DFT results

formula; space group; system; method; remark; formation energy [eV]
Pt₂BiTe₃; P3̄m1; neutral Te antisite on the Bi site, supercell size: 36 atoms, reference: pure elements; AM05; doubtful: it includes the strain energy of another functional's geometry; -0.3
Ba₂PdCuP₂; P6̄m2; neutral vacant Ba site, supercell size: 24 atoms, reference: pure elements; N12; doubtful: it includes the strain energy of another functional's geometry; 3.7
Nb₅S₂; I4/mmm; neutral interstitial O atom, in the niobium-rich limit, using a cell of 35 atoms; MACE-MPA-0 (machine-learned potential); -; -2.6
Ba4SrSn3O12; Im-3m; neutral Sn interstitial, 40-atom cell, from the pure elements; MACE-MPA-0 (machine-learned potential); -; -1.0
Ag2SbAlS4; P1; neutral Sb vacancy, 32-atom cell, from the pure elements; LDA; doubtful: it includes the strain energy of another functional's geometry; 2.4
Bi2Sb4Te9; P3m1; neutral Te vacancy (site 3 of 9), 45-atom cell, from the pure elements; PET-MAD-S 1.6+D3(BJ) (machine-learned potential); -; 1.9
AuCuNi₃Sn₂; P1; neutral Sn antisite on the Au site, supercell size: 35 atoms, reference: pure elements; r2SCAN; -; -0.3
TiW₂MoAl₁₂; Pmm2; neutral interstitial O atom, supercell size: 32 atoms, reference: pure elements; PBEsol; -; -1.5
Hf12Al3Sn; P4/mmm; neutral Hf vacancy (site 1 of 5), 32-atom cell, from the pure elements; r2SCAN; -; 2.1
Au12CuIn3; Amm2; neutral Au vacancy (site 5 of 7), 32-atom cell, from the pure elements; HSE06; doubtful: it includes the strain energy of another functional's geometry; 0.3
MnCrAlO4; Imma; neutral Mn vacancy, 28-atom cell, from the pure elements; PBEsol; -; 2.6
Mg₂SiO₄; I4̄2d; neutral Si self-interstitial, supercell size: 56 atoms, reference: pure elements; LDA; doubtful: it includes the strain energy of another functional's geometry; 4.4
Nb₆WRh; Pm3̄; neutral Rh antisite on the Nb site, supercell size: 32 atoms, reference: pure elements; r2SCAN; -; -0.5
BaLa₃Ag₄; P4/mmm; neutral La antisite on the Ba site, supercell size: 32 atoms, reference: pure elements; HSE06; doubtful: it includes the strain energy of another functional's geometry; -0.4
In₃GaAs₄; P4̄m2; neutral As self-interstitial, supercell size: 32 atoms, reference: pure elements; r²SCAN+D4; doubtful: it includes the strain energy of another functional's geometry; 2.8
FeCo₃Si₄; R3; neutral Co antisite on the Si site (next to 5 Co, 2 Fe and 6 Si), supercell size: 32 atoms, reference: pure elements; HSE06; doubtful: it includes the strain energy of another functional's geometry; 1.1
La₂AuGa₇; P4̄m2; neutral Ga antisite on the La site, supercell size: 30 atoms, reference: pure elements; PBEsol; -; 3.4
Hf₂Zr₂MoC₅; R3m; neutral vacant Zr site (site 2 of 2), supercell size: 30 atoms, reference: pure elements; HSE06; doubtful: it includes the strain energy of another functional's geometry; 10.4
Cs₄BeP₂; R3̄m; neutral vacant Be site, supercell size: 28 atoms, reference: pure elements; HSE06; doubtful: it includes the strain energy of another functional's geometry; 1.6
BeO; P6₃/m; neutral vacant Be site, in the beryllium-rich limit, using a cell of 36 atoms; PBEsol; -; 8.9
Ga₈Te₄SeS₃; Pm; neutral interstitial H atom, supercell size: 32 atoms, reference: pure elements; r²SCAN+D4+SOC; doubtful: it includes the strain energy of another functional's geometry; 1.4
MgLa₂Zn₃Al₄; P4̄m2; neutral Mg antisite on the Al site (site 2 of 3), supercell size: 30 atoms, reference: pure elements; PET-OMat-S (machine-learned potential); -; 0.5
TaFe; Pm3̄m; neutral vacant Ta site, in the tantalum-rich limit, using a cell of 32 atoms; MACE-MPA-0 (machine-learned potential); -; 2.2
Au₁₂In₃Bi; Amm2; neutral vacant In site (site 2 of 2), supercell size: 32 atoms, reference: pure elements; r2SCAN; -; 1.2
Mo₄SSe₃Te₄; P1; neutral vacant Te site (site 4 of 4), supercell size: 24 atoms, reference: pure elements; r²SCAN+rVV10; -; 2.3
Zn₅S₃Te₂; Cm; neutral Te antisite on the Zn site (site 2 of 5), supercell size: 30 atoms, reference: pure elements; GAM; doubtful: it includes the strain energy of another functional's geometry; 3.3
Ba₂TiNbO₆; Fm3̄m; neutral vacant Nb site, supercell size: 40 atoms, reference: pure elements; r²SCAN+SOC; -; 6.6
Na₄AgI₅; R3̄m; neutral vacant I site (site 1 of 3), supercell size: 30 atoms, reference: pure elements; PET-OMat-S (machine-learned potential); -; 2.8
K3ZrNb2O9; P-3m1; neutral K vacancy (site 1 of 2), 30-atom cell, from the pure elements; MACE-MPA-0 (machine-learned potential); -; 4.7
Ag₃VS₃Se; R3m; neutral vacant Ag site, supercell size: 32 atoms, reference: pure elements; SevenNet-0 (machine-learned potential); -; 0.3
CaAgAl6; P4/mmm; neutral Al vacancy (5-fold site), 32-atom cell, from the pure elements; HSE06; doubtful: it includes the strain energy of another functional's geometry; 1.0
CaMg₂AsSb; P3m1; neutral vacant Sb site, supercell size: 45 atoms, reference: pure elements; r2SCAN; doubtful; 3.6